reaction of H₃PO₄ with Al(OH)₂(H₂O)–PH₂ (model compound for AlP) that cleaves the Al–P linkage in aqueous solution, 3 extra explicit H2O, [etchant] = 1 M, direct, adduct-free alternative to the lowest pathway found | r2SCAN-D4/SMD//B3LYP-D4 (remark: this method missed its lab check; the vibrations don't confirm a saddle; the metal has fewer neighbors than in many solids, so may react far more easily than its film; the metal may hold too few waters; ωB97M-V's barriers on metals are below measured ones) | ΔG‡ at 25 °C (maximum rise in G from the reactants or any prior minimum): 28.6 kJ/mol